| compound | space group | case | method | remark | result |
|---|---|---|---|---|---|
| monoclinic hafnium oxide | P2_1/c, #14 | In_Hf–H_i pair, total magnetic moment 1 μB for q = -1 and 0 μB for q = -2, metastable configuration at q = -2 | r2SCAN | one charge is never the lowest (negative U); the pair isn't bound at some charges; one charge would lose its carrier to a band; this method missed its lab check | (2−/−) CTL above the VBM 4.89 eV; (2−/−) CTL below the CBM -0.31 eV |
| 4H-silicon carbide | - | Al_Si–Al_Si pair, on two quasi-cubic Si lattice sites, total spin moment 2 μB in the 0 charge state and 1 μB in the -1 charge state, a metastable rather than ground state in the -1 charge state | DD-r2SCAN | the spin is unsure | (−/0) CTL above the VBM 0.25 eV; (−/0) CTL below the CBM 3.25 eV |